Calculated properties

We ran HSE06 hybrid DFT on V_O–N complex near the a-HfO<sub>2</sub>/a-In<sub>3</sub>GaZn<sub>2</sub>O<sub>8</sub> interface (in the amorphous HfO<sub>2</sub>, 0.0 Å away from interface 2) (remark: one site in one model; the glass itself may hold the carrier; includes a wider rearrangement of the stack; this method missed its lab check) and found that its (+3/+2) charge transition level above the VBM of amorphous In<sub>3</sub>GaZn<sub>2</sub>O<sub>8</sub> is 1.43 eV and its (+2/-1) charge transition level above the VBM of amorphous In<sub>3</sub>GaZn<sub>2</sub>O<sub>8</sub> is 2.07 eV.
We ran r2SCAN meta-GGA on O vacancy in the vicinity of the a-In<sub>3</sub>GaZn<sub>2</sub>O<sub>8</sub>/a-Al<sub>2</sub>O<sub>3</sub> interface (mixed In/Zn coordination (2 In, 2 Zn), 5.2 Å inside a-In<sub>3</sub>GaZn<sub>2</sub>O<sub>8</sub> from interface 2) (remark: one site in one model; one charge is only metastable; the glass itself may hold the carrier; a lower structure may be missing; the same calculation in HSE06 missed its lab check) and found that its (+2/+1) charge transition level above the VBM of amorphous In<sub>3</sub>GaZn<sub>2</sub>O<sub>8</sub> is 1.93 eV and its (+2/0) charge transition level above the VBM of amorphous In<sub>3</sub>GaZn<sub>2</sub>O<sub>8</sub> is 1.43 eV.